CoFe [R-3m, no. 166]; PBEsol; ΔH_f 0.07 eV/atom